Computed values

Hf8Co4Cu3Rh (I4/mmm)
functional: DFT (PBEsol)
spin polarisation of the electronic states near the Fermi level: -2.71 %
maximum site-projected spin moment: 0.337 μ_B
mixing enthalpy with respect to P4/mmm Hf$_{2}$CoRh and P4/mmm Hf$_{2}$CoCu: -2.414 meV per atom

Zr$_{3}$Co$_{2}$Zn (#123), neutral Co-on-Zr antisite (next to 8 Co and 6 Zr), supercell size: 24 atoms
functional: r2SCAN meta-GGA
spin polarisation of the electronic states near the Fermi level: 38.84 %
maximum site-projected spin moment: 2.156 μ_B

calcium iridate (#63), (110) face, slab thickness = 9.0 Å
functional: GAM
spin polarisation of the electronic states near the Fermi level: 0.23 %

cubic BaMoO$_{3}$, Cr on the Mo site, 1 of 8 replaced
functional: r2SCAN meta-GGA
remark: doubtful: the run may have ended in a false, metastable or unconverged electronic or spin state
spin polarisation of the electronic states near the Fermi level: -2.42 %
net spin magnetic moment per cell: 4.543 μ_B

Mg$_{4}$MnPd$_{5}$ (#123)
functional: HSE06 hybrid DFT
remark: not the ground state
spin polarisation of the electronic states near the Fermi level: -1.00 %
maximum site-projected spin moment: 4.450 μ_B

Co$_{2}$CuAg$_{4}$Al (#99)
functional: DFT (PBEsol)
remark: doubtful
spin polarisation of the electronic states near the Fermi level: -35.37 %

Co$_{5}$Cu (#187), (11$\bar{2}$0) face, slab thickness = 3.7 Å
functional: DFT (PBEsol)
remark: doubtful
spin polarisation of the electronic states near the Fermi level: -69.15 %

NpCo$_{2}$ (#227), La on the Np site, x_La = 12.5%
functional: DFT (PBEsol)
spin polarisation of the electronic states near the Fermi level: 49.02 %